Computed values

Crystal, Functional, Remark, lg(k/s⁻¹) at 300 °C in 100 Pa of N2
the gas-phase reaction (CH3)3CNH2 → CH3C(CH2)CH3 + NH3, transition-state theory on r²SCAN-D4//PBE0-D3(BJ) with Lindemann falloff, the same calculation in ωB97M-V missed its lab check on main-group rates, -11.9